| formula | space group | case | method | remark | result |
|---|---|---|---|---|---|
| indium zinc oxide (amorphous, 5 In per 1 Zn) | - | O atom (bonded to 3 In and 1 Zn; to 4 In without the defect; 3.56 Å from the defect) at interstitial H (charge -1; as a hydroxyl; nearest metals In at 2.7 Å, In at 2.8 Å, In at 2.8 Å, In at 2.8 Å and In at 2.9 Å) | r²SCAN | not checked against measurements; a learned potential made the glass; metals trap two of the electrons, and in HSE06 such forms are almost never as stable as charge +1; includes a lasting rearrangement of the glass; without the cell's charged background, about 0.2 eV higher per unit of positive charge; with the core hole its sign may differ | initial-state chemical shift of the O 1s binding energy from its mean in the defect-free film -0.05 eV; initial-state O 1s core-level binding energy shift relative to the same atom in the defect-free structure -0.28 eV |
| otherwise hydrogen-terminated Ge(001) 2x1 surface | - | reaction Br* + H* → HBr(g) (recombinative desorption) at neighbouring atoms of two dimers in one row (Ge-Br and Ge-H), 2.56 nm² slab cell | rev-vdW-DF2//r2SCAN+rVV10 | not checked against measurements | reaction energy with products at infinite separation 2.10 eV |
| dissociation step *CCHC → *CHC + *C on the (211) facet of Ir | - | - | rev-vdW-DF2 | not checked against measurements | energy change of the surface reaction, each species adsorbed on its own -0.47 eV |
| wurtzite gallium(III) nitride | P6₃mc | point defect Hf_Ga, q = +1, without phonon-carrier scattering, orientational average | r2SCAN + T-matrix and Boltzmann transport | this method missed its lab check on dopants that give free carriers; the defect's scattering is probably a little low | n_defect for a 10% reduction in κL at 300 K 4.7e+18 per cm³; n_defect for a 50% reduction in κL at 300 K 7.2e+19 per cm³ |
| amorphous In-Ga oxide (In:Ga = 2:1) | - | In atom (bonded to 5 O; 2.16 Å from the defect) at an O vacancy (charge +2; the missing O was bonded to 3 In and 1 Ga; nearest metals Ga at 2.1 Å, In at 2.2 Å, In at 2.6 Å, In at 2.6 Å and Ga at 3.3 Å) | HSE06 on r2SCAN geometries | such values missed their lab check, which had only other elements; a learned potential made the glass | C_Q (e²qQ/h) of ¹¹⁵In 218 MHz |
| CoSi₂ (fluorite, C1), Σ11 (113)[11̄0] symmetric tilt GB, S on Co site | - | one Co atom replaced by solute per 0.94 nm² of GB, 3.6 Å from the boundary plane | r²SCAN | not checked against measurements | ΔE_seg from a substitutional site in bulk CoSi₂ (negative = attractive) 0.56 eV |
| Cd2 Sr1 | Imma | r2SCAN-optimized geometry with lattice parameters a < b < c | r2SCAN + Boltzmann transport with a constant mean free path | this method missed its lab check; the bands' parts of the mean Hall coefficient nearly cancel, so unequal scattering could change even its sign | apparent charge-carrier density from the modulus of the mean Hall constant at 295 K 20.7 ×10²² cm⁻³; Hall mobility μH at 295 K per nanometer of mean free path 0.148 cm²/Vs |
| amorphous InGaZnO4 (cooled at 3 K/ps) | - | O atom (bonded to 2 In, 1 Ga and 1 Zn; 3.19 Å from the defect) at interstitial H (charge +1; as a hydroxyl; nearest metals Ga at 2.3 Å, Ga at 2.4 Å, In at 2.6 Å, Ga at 3.0 Å and Ga at 3.0 Å) | r²SCAN | not checked against measurements; a learned potential made the glass; without the cell's charged background, about 0.2 eV higher per unit of positive charge; with the core hole its sign may differ | initial-state chemical shift of the O 1s binding energy from its mean in the defect-free film -0.14 eV; initial-state O 1s core-level binding energy shift relative to the same atom in the defect-free structure -0.20 eV |
| methylated a-SiO₂ (SiOCH model) with 2.8 Si-CH₃ and 1.4 OH per nm² | - | reaction O-H* + Ru(EtCp)(dmpd) → O-Ru(EtCp)* + Hdmpd (Ru(EtCp)(dmpd) = (2,4-dimethylpentadienyl)(ethylcyclopentadienyl)ruthenium) at a full inhibitor layer of butylphosphonic acid (bound by BuPO3H2 + OH* → PC4H10O3* + H2O; 0.7 per nm²), A = 1.45 nm², P = 10 Pa | transition-state theory on r2SCAN+rVV10 | not checked against measurements; from a constrained structure, not a true saddle; one patch of a glass that a learned potential made; the slab may have a lower form; the top may be a constrained point on the way into the layer; with estimated vibrations | log10 of the net rate per site in s⁻¹ at 150 °C, ignoring competing reactions -17.9; log10 of the net rate per site in s⁻¹ at 250 °C, ignoring competing reactions -14.7; log10 of the net rate per site in s⁻¹ at 350 °C, ignoring competing reactions -12.5 |
| polar orthorhombic (Pca21) ZrO₂ with Ca on 3.12% of the cation sites and compensating vacancies on 1.56% of the O sites | - | film orientation (111), biaxial strain +3%, alloy model: one Zr₃₁CaO₆₃ SQS, domain state: single, tensor axes: 1 = long axis, 3 = P direction from the fluorite reference | r2SCAN+rVV10 | not checked against measurements | second-order elastic constant C44 63 GPa; second-order elastic constant C55 33 GPa; second-order elastic constant C66 70 GPa |
| gaseous PHF2 | - | name: difluorophosphine | CCSD(T)//ωB97X-D3(BJ) | - | IE_v 11.01 eV |
| aqueous [ZnI(H2O)5]⁺ | - | octahedral, singlet | ωB97M-V/SMD//B3LYP-D4 with 12 explicit outer waters | - | net IAO charge on the outer-sphere waters 0.42 e |
| amorphous HfO₂ surface with an OH density of 6.7 nm⁻² | - | full inhibitor layer of pinacolborane (bound by HBpin + H* → BC6H12O2* + H2), supercell area 1.19 nm², surface density 3.3 molecules per nm² | r2SCAN+rVV10 | this method missed its lab check on layers' densities and losses; one patch of a glass that a learned potential made; sensitive to the site; the full layer is bonded otherwise than a lone molecule | average energy change of the reaction per molecule -1.50 eV; reaction energy for refilling the vacancy left by the most weakly bound molecule -1.04 eV |
| individual S atom on a defect-free, free-standing trigonal prismatic (1H) WS₂ monolayer | - | - | HSE06-D3(BJ) on r2SCAN+rVV10 geometries | r2SCAN+rVV10 missed the one such barrier measured; bonds of the sheet break open; the guest pulls one of the sheet's atoms from its place; changing places with one of the sheet's atoms may be far easier; changing places with one of the sheet's atoms is probably far easier; partly strain, at r2SCAN+rVV10's lattice constant | E(TS) − E(sheet) − E(free atom) for passage through the sheet 4.10 eV |
| In-Ga-Zn oxide (amorphous, 1:1:2 metal atomic ratio) | - | O atom (bonded to 2 In, 1 Ga and 1 Zn; 3.36 Å from the defect) at interstitial H (charge +1; as a hydroxyl; nearest metals Zn at 2.5 Å, Zn at 2.6 Å, In at 2.8 Å, Zn at 2.8 Å and Zn at 2.9 Å) | r²SCAN | such values missed their lab check; a learned potential made the glass | ¹⁷O quadrupole coupling constant (C_Q) 3.14 MHz; quadrupole asymmetry parameter η 0.21 |
| T-phase (P42/nmc) ZrO₂ (001) film with 8 layers of metal ions and vacuum on both sides | - | indices based on a 3.6 × 3.6 × 5.2 Å unit cell, F substituted for 2 O per 26 Å² on each face, 2 F per O removed | r2SCAN on r2SCAN+rVV10 geometries | not checked against measurements | energy of the parent bulk crystal relative to the bulk monoclinic (P21/c) phase 79.8 meV per cation |
| gaseous Ir(allyl)(CO) | - | name: (allyl)(carbonyl)iridium | r2SCAN-D4//ωB97X-D3(BJ) | not checked against measurements | IE_v 7.66 eV; IP_ad 7.55 eV; VEA 1.11 eV; AEA 1.35 eV; anion vertical electron detachment energy (VEDE) 1.43 eV |
| formation of [Zr(C₂O₄)(OH)₂(H₂O)₃] and H₂O from [Zr(OH)₄(H₂O)₂] and C₂H₂O₄ in aqueous solution | - | ligand, in any protonation state: oxalate | ωB97M-V/SMD//B3LYP-D4 with 12 explicit outer waters | not checked against measurements, and ωB97M-V/SMD's mean absolute error on binding constants is 1.8 log units | decadic logarithm of Keq at 25 °C 15.7; standard Gibbs free energy of reaction at 25 °C -89.8 kJ/mol |
| ordered Hf₀.₅Zr₀.₅O₂ | Pc | Mg_Hf–F_O complex, polar orthorhombic phase, alternating Hf/Zr (001) layers, charge state -1, O site coordinated by 2 Hf (2.04–2.13 Å) and 1 Zr (2.17 Å) | r²SCAN | such values missed their lab check, which had only other elements | initial-state Zr 3d core-level shift ΔEB with respect to the perfect crystal for the atom at 3.0 Å from the defect centre 0.04 eV; initial-state Zr 3d core-level shift ΔEB with respect to the perfect crystal for the atom at 3.4 Å from the defect centre -0.32 eV |
| the gas-phase dissociative electron attachment e⁻ + SnCl3(NSi2H6) → SnCl2(NSi2H6) + Cl⁻ | - | - | B2GP-PLYP-D3(BJ)//ωB97X-D3(BJ) | not checked against measurements | thermochemical threshold Eth(0 K) 0.08 eV |
| CoCl₂ (bulk) | R-3m | etch reaction CoCl2(s) + CH4(g) → CoCl(CH3)(g) + HCl(g) | ωB97M-V//r2SCAN+rVV10 | only r2SCAN+rVV10 has a lab check's verdict | ΔE_rxn per atom removed (overall reaction) 4.30 eV |
| surface reaction SiHOH_ads → OH_ads + SiH_ads on tetragonal MoSi₂(112), Si termination | - | - | harmonic transition-state theory on rev-vdW-DF2 | this method missed its lab check on barriers; the surface itself rearranges | base-10 logarithm of the per-site reverse rate constant in s⁻¹ at 300 °C and unit coverages 6.3 |
| beta-gallia | - | point defect As_O, at the 4i position with 3 Ga nearest neighbours at 1.87 Å on average | HSE | an unsure finite-size correction; the host's gap may be too narrow; not checked against measurements | transition level (5+/+) above Ev 2.18 eV; transition level (5+/+) below Ec 2.05 eV |
| the reaction Ru(Me-amd)2* → Ru(CH3NC(CH3)NCH2)(Me-amd)* + H* on Ru/Si-terminated CsCl-type RuSi(110) | - | Me-amd: N,N'-dimethylacetamidinate | rev-vdW-DF2 | this method missed its lab check; the barrier may be far too high, as the path may not begin at the reactant's lowest pose | energy barrier for the surface reaction from the adsorbed initial state 1.35 eV |